First-principles data

Crystal  Space group  Theory  Result
β-MgO4S  -  DFT (r2SCAN)  mean on-site force constant Φ_ii of Mg 152 N/m; mean on-site force constant Φ_ii of S 1293 N/m; mean on-site force constant Φ_ii of O 387 N/m
NbGe2  P6222  DFT (r2SCAN)  mean on-site force constant Φ_ii of Nb 203 N/m; mean on-site force constant Φ_ii of Ge 139 N/m
Sr3CrN3  P63/m  DFT (r2SCAN)  mean on-site force constant Φ_ii of Sr 90 N/m; mean on-site force constant Φ_ii of Cr 606 N/m; mean on-site force constant Φ_ii of N 203 N/m
InO8Rh3Sr2  R3m, #160  DFT (r2SCAN)  mean on-site force constant Φ_ii of Sr 124 N/m; mean on-site force constant Φ_ii of In 266 N/m; mean on-site force constant Φ_ii of Rh 466 N/m; mean on-site force constant Φ_ii of O 201 N/m
Te3Y2  Fddd, #70  r2SCAN+rVV10  mean on-site force constant Φ_ii of Y 102 N/m; mean on-site force constant Φ_ii of Te 86 N/m
Sn2MoF8  P-1  r2SCAN+U+rVV10  mean on-site force constant Φ_ii of Sn 142 N/m; mean on-site force constant Φ_ii of Mo 572 N/m; mean on-site force constant Φ_ii of F 111 N/m
ZnIr2Te4  Fd-3m  r2SCAN+rVV10  mean on-site force constant Φ_ii of Zn 72 N/m; mean on-site force constant Φ_ii of Ir 264 N/m; mean on-site force constant Φ_ii of Te 180 N/m
CaCu2O3  Pmmn  DFT (r2SCAN)  mean on-site force constant Φ_ii of Ca 141 N/m; mean on-site force constant Φ_ii of Cu 229 N/m; mean on-site force constant Φ_ii of O 169 N/m
Ba7Pt(BO3)6  R-3  DFT (r2SCAN)  mean on-site force constant Φ_ii of Ba 107 N/m; mean on-site force constant Φ_ii of Pt 611 N/m; mean on-site force constant Φ_ii of B 589 N/m; mean on-site force constant Φ_ii of O 291 N/m
As2BaCrO8  C2/m, #12  r2SCAN+U  mean on-site force constant Φ_ii of Ba 77 N/m; mean on-site force constant Φ_ii of Cr 430 N/m; mean on-site force constant Φ_ii of As 737 N/m; mean on-site force constant Φ_ii of O 262 N/m
ClH2LuO2  Pnma, #62  r2SCAN+rVV10  mean on-site force constant Φ_ii of Lu 230 N/m; mean on-site force constant Φ_ii of O 392 N/m; mean on-site force constant Φ_ii of H 274 N/m; mean on-site force constant Φ_ii of Cl 70 N/m
B2GeO6Sr  R-3, #148  DFT (r2SCAN)  mean on-site force constant Φ_ii of Sr 113 N/m; mean on-site force constant Φ_ii of Ge 438 N/m; mean on-site force constant Φ_ii of B 624 N/m; mean on-site force constant Φ_ii of O 355 N/m